Calculated properties

According to r²SCAN on HSE06 geometries, a substitutional C impurity at the O site adjacent to a substitutional C impurity at the O site in m-HfO2 (charge -1, spin 1/2, on the O site with 4 Hf at a mean 2.20 Å and the O site with 3 Hf at a mean 2.08 Å, about C1 symmetry, nucleus: Hf with 6 O at 2.07 to 2.27 Å and 1 C at 2.35 Å, 3.7 Å from the atom with the most spin) (remark: hardly checked against measurements for such a metal; the orbital term is left out, and may be large; the isotropic part lacks core polarization) has a ¹⁷⁷Hf Fermi contact hyperfine interaction of 17.6 MHz and an axial part (A∥ − A_iso)/2 of the ¹⁷⁷Hf hyperfine tensor of 4.06 MHz.